First-principles data

According to mBEEF, Si substituting for Ga (site 3 of 7) in Ga7P2As4Sb (R3m) (1 in 21) has a theoretical maximum bandgap in the neighbourhood of the Fermi energy of 0.694 eV and a theoretical electronic gap between occupied and empty levels of 0.000 eV.

At the DSH level, a neutral O self-interstitial in monoclinic MgLa2TiO6 (C2/m) (periodic cell with 30 atoms) shows a theoretical maximum bandgap in the neighbourhood of the Fermi energy of 6.331 eV and a theoretical electronic gap between occupied and empty levels of 6.331 eV.